Computed values

lanthanum gold antimonide (La3Au3Sb4) [I-43d] was studied in r2SCAN, where its net moment equals 0.0 μB/atom.
Experimentally, CrSi2 (P6222) has a formation enthalpy of -23.1 kcal/mol (298 K). Within r2SCAN, chromium silicide (CrSi2) [Fddd] is found to have an energy of formation of -0.2 eV/atom.
Zr4Ta3C5H4 [P-3m1] was studied in PBE, where its calculated band gap equals 0.0 eV.
CuFeO(AsO4) [C2/c] was studied in r²SCAN+rVV10, where its density equals 4.88 g/cm³, its energy above competing phases equals 52 meV/atom and its cohesive energy equals 4.59 eV/atom.
PaPt2Ga [Pnma] was studied in r2SCAN, where its density equals 15.30 g/cm³, its energy above competing phases equals 49 meV/atom, its cohesive energy equals 6.10 eV/atom and its states at Fermi level equals 0.81 per eV per atom.
Na2TlLuO4 [P2/m] was studied in r2SCAN, where its net moment equals 0.0 μB/atom.
calcium manganese tungsten oxide (Ca2MnWO6) [R3] was studied in spin-polarised G0W0 from r²SCAN (with PBEsol+U's spin-orbit coupling added), where its splitting of the conduction edge between the spins by G0W0 from r2SCAN with spin-orbit coupling equals 0.00 eV, its band gap by G0W0 from r2SCAN with spin-orbit coupling equals 2.90 eV and its margin from the conduction edge up to the lowest empty d level by G0W0 from r2SCAN with spin-orbit coupling equals 0.00 eV.
Within r2SCAN, thallium hafnium oxide (Tl2HfO3) [Pnma] is found to have a net moment of 0.0 μB/atom.